Calculated properties

1. Mn at the [0001] Σ13 (31-40) symmetric tilt grain boundary in hcp Ru, on the Ru site under the strongest compression, 1 solute/0.83 nm²: DFT-r2SCAN (remark: this method missed its lab check) solute segregation energy, referenced to a substitutional site in bulk Ru (negative values favour segregation) -0.30 eV
2. F at the Ru(0001)/O-terminated α-quartz SiO$_2$(0001) coincidence interface, 0.82 nm² of interface per solute atom, surface cell ratio 13:4, relative rotation 13.9°, residual SiO$_2$ strain -0.9% / -0.9%: DFT-PBEsol (remark: not checked against measurements; an idealized interface, with no sites tried inside the SiO2; a lower, rearranged form isn't counted; may depend strongly on the coverage) impurity segregation energy from substitutional solution in bulk ruthenium, energetically most favourable site (negative if bound) -4.22 eV
3. Ag solute at the Ru(0001)∥bcc-Ta(110) CSL interface, Γ = 1/0.76 atoms/nm², 6:5 interface supercell, twisted by 19.5°, Ta lattice strained 0.2% and -1.8%: DFT-r2SCAN (remark: not checked against measurements; an idealized interface, with no sites tried inside the Ta) impurity segregation energy from substitutional solution in bulk ruthenium, energetically most favourable site (negative if bound) -0.63 eV
4. interfacial Ti at coincident Ru(0001)/TaN(0001) (WC type, N-terminated), on the most open Ru position, 1 solute per 1.01 nm², 16:13 surface-cell ratio, 13.9° in-plane rotation, TaN under 2.2% and 2.2% strain: DFT-r2SCAN (remark: not checked against measurements; an idealized interface, with no sites tried inside the TaN) solute segregation energy, referenced to a substitutional site in bulk Ru (negative values favour segregation) -0.38 eV
5. Ag segregant at the Ti-terminated Ru(0001)/TiN(111) coincidence interface, 1.01 nm² of interface per solute atom, surface cell ratio 16:13, relative rotation 13.9°, residual TiN strain 0.3% / 0.3%: DFT-PBEsol (remark: not checked against measurements; an idealized interface, with no sites tried inside the TiN) impurity segregation energy from substitutional solution in bulk ruthenium, energetically most favourable site (negative if bound) -0.79 eV
6. S segregated to the coincidence interface between Ru(0001) and N-terminated wurtzite AlN(000-1), 0.76 nm² of interface per solute atom, surface cell ratio 4:3, relative rotation 30°, residual AlN strain 0.5% / 0.5%: DFT-PBEsol (remark: not checked against measurements; an idealized interface, with no sites tried inside the AlN) impurity segregation energy from substitutional solution in bulk ruthenium, energetically most favourable site (negative if bound) -2.25 eV